Computed values

Formula & Case & Method & Remark & Log10 of the rate constant of crossing the barrier in s⁻¹ (from the adsorbed state, 300 °C) & Log10 of the rate constant of crossing the barrier in s⁻¹ (from the adsorbed state, 400 °C) \\
\hline
a-SiO$_2$ slab with a surface OH concentration of 4.1 per nm² & reaction (O)2BCl* + H2O → (O)2B(OH)* + HCl (co-reactant's ligand exchange; following O-H* + BCl3 → O-BCl2* + HCl and then O-H* + O-BCl2* → (O)2BCl* + HCl; the grafted B is bonded to two O of the surface), lateral cell size 1.45 nm² & transition-state theory on HSE06-D3(BJ)//r²SCAN+rVV10 with a ωB97M-V cluster correction & r2SCAN+rVV10 missed its lab check on barriers; one patch of a glass that a learned potential made & 8.5 & 9.0 \\